Computed values

With r2SCAN meta-GGA, we obtain for Al3RuSc3Sn2(10-10) [P-62m] (12.0 Å slab) a mean nearest-neighbour distance of 2.677 Å, a film thickness t from the outermost nuclear positions of 10.40 Å and a shortest interatomic distance d_min of 2.563 Å.

Calculations on MoP2V(10-10) [P-3m1] (10.9 Å slab) with r2SCAN meta-GGA yield a mean nearest-neighbour distance of 2.357 Å, a film thickness t from the outermost nuclear positions of 10.16 Å and a shortest interatomic distance d_min of 2.276 Å.